First-principles data

r2SCAN+rVV10 run on Ru(0001) slab, initially bare, with O surface coverage of 11.9 atoms per square nanometre, in-plane supercell area: 0.76 nm2 (remark: from a provisional projection) finished: mean ICOHP of the intact back bonds to Ru before the modification (surface Ru bonded to 2 O of the added atoms) = -1.57 eV, mean ICOHP of the intact back bonds to Ru after the modification (surface Ru bonded to 2 O of the added atoms) = -1.30 eV
LAK on r2SCAN geometries run on a-In-Zn-O (cation ratio In:Zn = 1:2), O atom (bonded to 1 In and 3 Zn; 3.74 Å from the defect) at an O vacancy holding one H (charge +1; as H on metal; the missing O was bonded to 1 In and 2 Zn; nearest metals Zn at 1.9 Å, In at 2.0 Å, Zn at 2.0 Å, In at 3.2 Å and Zn at 3.3 Å) (remark: such values missed their lab check; a learned potential made the glass) finished: quadrupole coupling C_Q of ¹⁷O = -1.47 MHz
PBEsol on rescaled r2SCAN geometries (VASP) run on germanium [No. 227], Ni interstitial at the (111) coherent twin boundary, charge state 0 (remark: not checked against measurements) finished: segregation energy (on the lowest site in the fault, negative if bound) = -0.165 eV
LAK + Boltzmann transport with a constant relaxation time run on Ba2PdP3 [No. 14], r2SCAN-relaxed structure, a < b < c (remark: the same calculation in r2SCAN missed its lab check on Hall coefficients for a constant mean free path; without dispersion, so weakly bound layers or chains may lie too far apart; a component's sign depends on the scattering that is assumed; so anisotropic that a polycrystal's value can lie far from the mean) finished: ordinary weak-field Hall coefficient at 295 K (negative if electron-like) (averaged over directions) = 10.8 ×10⁻¹⁰ m³/C
rev-vdW-DF2 run on reaction SiH3OC(CH3)(CHC(CH3)(O))* → acac* + SiH3* on Sc/Si-terminated ScSi(010) (axes c < a < b), acac: acetylacetonate (remark: the program warned about an electronic state; it probably has a faster way to split) finished: O-Si distance in the transition state (breaking bond) = 2.36 Å, magnitude of the transition state's imaginary frequency (rigid slab) = 97 cm-1, net Bader charge on the adsorbate in the transition state = -1.99 e, zero-point correction to the forward barrier = -0.02 eV
transition-state theory on r2SCAN+rVV10 run on hydroxylated monoclinic ZrO2(-111), with 4.5 bridging OH per nm², bis(ethylcyclopentadienyl)ruthenium adsorbed on a full inhibitor layer of (dimethylamino)trimethylsilane (bound by SiMe3(NMe2) + H* → SiC3H9* + C2H7N; 3.0 per nm²), less one molecule per cell,, 1.33 nm² cell (remark: not checked against measurements; with estimated vibrations) finished: Arrhenius activation energy of molecular desorption (250 °C) = 0.94 eV, log10 of the prefactor of molecular desorption in s⁻¹ (250 °C) = 18.2, log10 of the rate constant of molecular desorption in s⁻¹ (150 °C) = 7.1, log10 of the rate constant of molecular desorption in s⁻¹ (250 °C) = 9.2, log10 of the rate constant of molecular desorption in s⁻¹ (350 °C) = 10.7
CCSD(T)//PBE0-D3(BJ) run on the gas-phase reaction [BHMe2]2 → 2 BHMe2 (remark: not checked against measurements) finished: dissociation enthalpy at 298 K = 101.1 kJ/mol
r2SCAN+rVV10 run on TaCl5 on θ-TaN(0001) with a full NH layer in place of the next N layer, adsorbed without dissociation, 1.12/nm² (remark: not checked against measurements; an idealized termination) finished: adsorption energy (negative if bound) = -0.84 eV
RPBE//rev-vdW-DF2 run on decomposition of surface-bound BHN(CH3)2 to surface-bound BN(CH3)2 and hydrogen adatom on W(110) (remark: not checked against measurements) finished: reaction energy (each species adsorbed separately) = -0.12 eV
r2SCAN with HSE06 band edges run on hexagonal germanium(IV) oxide, Ru interstitial defect (remark: a lower state may be missing; a further charge may be stable) finished: lowest stable charge = 0.00 e
HSE06 run on wurtzite GaN with Sr on 4.17% of the cation sites and Ti on 4.17% of the cation sites, stress-free, one quasi-random Ga44Sr2Ti2N48 cell (remark: the same calculation in r2SCAN+rVV10 missed its lab check) finished: optical permittivity perpendicular to c = 5.27, optical permittivity along c = 5.43
r2SCAN run on silicon(IV) oxide [No. 152], low-quartz structure, stretched by the same strain along both in-plane axes of (11-20), thickness free to change (remark: not checked against measurements; in r2SCAN an instability sets in before the peak) finished: ratio of the ideal strength to the biaxial modulus = 0.413
rev-vdW-DF2 run on CCHCH2CCCHCHC(ads) on Rh(211) finished: net Bader charge on the adsorbate = -0.99 e, work function change on adsorption (one adsorbate per 1.07 nm²) = -0.72 eV, highest harmonic wavenumber of the adsorbate = 3037 cm-1
LC-ωPBE-D3(BJ)/SMD//B3LYP-D4 run on wet-chemical oxidation of the Ge-H bond in Ge(GeH3)F2-H (cluster model for Ge) with aqueous PAA (peracetic acid), 3 extra explicit waters, c(etchant) = 1 mol/L, oxidation in one step (remark: this method missed its lab check; the change with temperature is unreliable; B3LYP-D4 and ωB97M-V disagree, so the saddle may be misplaced; ωB97M-V's barriers for Ge and SiGe are far above those from measured etch rates) finished: log10 of the Eyring rate per bond in s⁻¹ (80 °C, 1 mol/L of etchant) = -12.5
PBEsol run on indium-doped HfO2, monoclinic P21/c polymorph, 18.8% cation-site substitution, 4.69% of O sites vacant as compensation, fully relaxed Hf26In6O61 supercell, one special quasi-random structure (remark: not checked against measurements) finished: energy relative to the polar Pca21 phase = -49.8 meV per formula unit
HSE06 on r2SCAN+rVV10 geometries run on wurtzite GaN with Mg on 6.25% of the cation sites and compensating vacancies on 2.08% of the N sites, fully relaxed Ga45Mg3N47 supercell, one special quasi-random structure (remark: this method missed its lab check) finished: calculated band gap (counting any defect levels) = 1.86 eV
r2SCAN-D4//ωB97X-D3(BJ) run on the gas-phase dissociative electron attachment e⁻ + Hf(EtCp)(NMe2) → Hf(NMe2) + EtCp⁻ (remark: not checked against measurements) finished: thermochemical threshold energy at 0 K = 2.52 eV
scalar-relativistic PBE0 run on an isolated pair of neutral Sb and Ba atoms, lowest electronic state found, relative to the separate atoms (remark: not checked against measurements) finished: interaction energy (2.4 Å apart) = 0.028 eV, interaction energy (2.6 Å apart) = -1.089 eV
r2SCAN+rVV10 run on one Pb atom on free-standing graphene with a four-atom hole (one C and its three neighbours) (remark: not checked against measurements) finished: barrier to pass through the sheet from where it lands = 2.06 eV
r2SCAN+rVV10 run on w-AlN(0001) capacitor (Al(111) electrodes, shorted, V = 0), 8 cation planes thick, fcc Al strained to fit the film, abrupt single-domain model, polarized from bottom to top, with one N moved from the film's outermost layer into the electrode at the bottom interface, one per 58 Å², neutral cell, planes counted from the interface that the polarization points away from (remark: not checked against measurements; an electrode reconstructed) finished: defect-induced band shift relative to the Fermi level in cation plane 7 = -0.04 eV, defect-induced band shift relative to the Fermi level in cation plane 8 = 0.00 eV
r2SCAN run on AlN [P63mc], Sb on N's site at the prismatic stacking fault on (11-20), with a shift of 1/2[1-101], charge 0 (remark: not checked against measurements) finished: segregation energy (on the site nearest the fault plane, negative if bound) = -1.489 eV
LAK on r2SCAN geometries run on amorphous In-Ga-Zn oxide (In:Ga:Zn = 3:1:1), O atom (neighbours Ga at 1.86 Å (which has 4 O), In at 2.14 Å (6 O), In at 2.19 Å (6 O), In at 2.39 Å (4 O); 3.27 Å from the defect) at an O vacancy holding one H (charge -1; as H on metal; the missing O was bonded to 2 In and 2 Zn; nearest metals Zn at 2.0 Å, In at 2.3 Å, In at 2.4 Å, Ga at 2.5 Å and Zn at 2.6 Å) (remark: such values missed their lab check; a learned potential made the glass; it may ionize in a larger cell; metals trap two of the electrons, and in HSE06 such forms are almost never as stable as charge +1) finished: quadrupole coupling C_Q of ¹⁷O = 2.63 MHz, field-gradient asymmetry η = 0.77
PBEsol run on w-AlN with 50% Sc on the cation sublattice, ordered as complete columns parallel to c, Al24Sc24N48 supercell, cell relaxed to zero stress, no domain walls (remark: uncertain, as one strain is very soft) finished: piezoelectric constant d31 = -121.8 pm/V, piezoelectric constant d15 = -0.9 pm/V
detailed balance with unit sticking on optB88-vdW//rev-vdW-DF2 run on surface-bound PF3 on silicon-terminated NiSi2(111) (remark: the same calculation in rev-vdW-DF2 missed its lab check on binding energies) finished: log10 of the desorption rate constant in s⁻¹ (200 °C) = 12.3, log10 of the desorption rate constant in s⁻¹ (300 °C) = 12.7, log10 of the desorption rate constant in s⁻¹ (400 °C) = 13.0